DFT results

RuNiSi4 [P4/mmm], (101) surface, 12.7 Å film by PW91 -> mean density of states in a window of roughly ±0.2 eV centred on EF 0.320 states/eV per atom
AgCuAl2 [P4mm] by SCAN -> mean density of states in a window of roughly ±0.2 eV centred on EF 0.352 states/eV per atom
B2 rhodium aluminide [Pm-3m] by PBEsol -> mean density of states in a window of roughly ±0.2 eV centred on EF 0.286 states/eV per atom, Fermi-surface average of vF 5.529 10⁵ m/s
WAs2 [C2/m], (100) surface, 12.0 Å film by r2SCAN -> mean density of states in a window of roughly ±0.2 eV centred on EF 0.542 states/eV per atom
copper monoxide (CuO) [P4_2/mmc], (101)-oriented surface, 7.7 Å thick layer by LDA -> mean density of states in a window of roughly ±0.2 eV centred on EF 0.714 states/eV per atom
InAl5 [C2/m], (010)-oriented surface, 13.6 Å thick layer by LDA (remark: doubtful) -> mean density of states in a window of roughly ±0.2 eV centred on EF 0.481 states/eV per atom
PdNiGe [P4/nmm], (100)-oriented surface, 3.6 Å thick layer by PBE (remark: doubtful) -> mean density of states in a window of roughly ±0.2 eV centred on EF 0.431 states/eV per atom
copper (Cu) [Fm-3m] by PBE -> mean density of states in a window of roughly ±0.2 eV centred on EF 0.293 states/eV per atom, Fermi-surface average of vF 11.08 10⁵ m/s
Zr3WRu2Si3 [Amm2], (010) surface, 5.9 Å film by r2SCAN -> mean density of states in a window of roughly ±0.2 eV centred on EF 0.877 states/eV per atom
Cu2SeTe [Pmm2], free-standing 2D crystal, 3 ML by revPBE+D3(BJ) -> mean density of states in a window of roughly ±0.2 eV centred on EF 0.423 states/eV per atom
TaW2C3 [P-6m2] by r2SCAN -> mean density of states in a window of roughly ±0.2 eV centred on EF 0.329 states/eV per atom
CoPtNi [I4mm], (110)-oriented surface, 7.4 Å thick layer by PBEsol -> mean density of states in a window of roughly ±0.2 eV centred on EF 1.229 states/eV per atom, spin polarization near EF -60.27 %, largest atomic spin magnetic moment 1.948 μ_B